DFT results

LiMgTiOsO6 [R3, #146]; DFT-r2SCAN; mass per unit volume: 6.00 g/cm3; cohesive energy of the solid: 5.64 eV/atom
Li2MnSnSe4 [Pmn21]; r2SCAN+rVV10; mass per unit volume: 4.17 g/cm3; signed distance to the hull of all other phases (positive above): -1 meV/atom; cohesive energy of the solid: 3.57 eV/atom [experiment: Li2MnSnSe4 (orthorhombic): density 4.126 g/cm³ (calculated from X-ray cell)]
Cs2HfTe3 (cesium hafnium telluride) [Ima2, #46]; DFT-PBE; mass per unit volume: 5.31 g/cm3; signed distance to the hull of all other phases (positive above): -85 meV/atom; cohesive energy of the solid: 3.53 eV/atom
α-titanium [P63/mmc, #194]; DFT-r2SCAN; mass per unit volume: 4.59 g/cm3; cohesive energy of the solid: 4.67 eV/atom; density of states at the Fermi level: 0.811 per eV per atom [experiment: density 4.51 g/cm³ (α, hcp, 293 K), cohesive energy 4.87 eV per atom (heat of atomization)]
Ba2Eu(BO3)2 [C2/m, #12]; DFT-r2SCAN; mass per unit volume: 5.61 g/cm3; signed distance to the hull of all other phases (positive above): -6 meV/atom; cohesive energy of the solid: 6.28 eV/atom; density of states at the Fermi level: 0.07 per eV per atom
Mn-Fe-Ni compound MnFeNi6 [P4/mmm, #123]; DFT-r2SCAN; mass per unit volume: 8.73 g/cm3; signed distance to the hull of all other phases (positive above): -2 meV/atom; cohesive energy of the solid: 4.65 eV/atom; density of states at the Fermi level: 0.43 per eV per atom
NaMnO2 [Cmcm]; r2SCAN+U; mass per unit volume: 4.20 g/cm3; signed distance to the hull of all other phases (positive above): 19 meV/atom [experiment: NaMnO2 (β, Pmmn): density 4.2 g/cm³]
RbCaCoH6 [F-43m]; DFT-r2SCAN; mass per unit volume: 2.97 g/cm3; signed distance to the hull of all other phases (positive above): 51 meV/atom; cohesive energy of the solid: 2.76 eV/atom
TlCu2InSe4 (thallium copper indium selenide) [I-4, #82]; r2SCAN+rVV10; mass per unit volume: 6.40 g/cm3; signed distance to the hull of all other phases (positive above): 21 meV/atom; cohesive energy of the solid: 3.42 eV/atom
RbF3 [R-3m]; DFT-r2SCAN; mass per unit volume: 3.59 g/cm3; signed distance to the hull of all other phases (positive above): -18 meV/atom; cohesive energy of the solid: 2.41 eV/atom
Ba3InSe4Br [I4/mcm, #140]; r2SCAN+rVV10; mass per unit volume: 5.45 g/cm3; signed distance to the hull of all other phases (positive above): -3 meV/atom; cohesive energy of the solid: 4.39 eV/atom
LaYMn2O6 (lanthanum yttrium manganese oxide) [R3, #146]; r2SCAN+U; mass per unit volume: 6.10 g/cm3; signed distance to the hull of all other phases (positive above): 46 meV/atom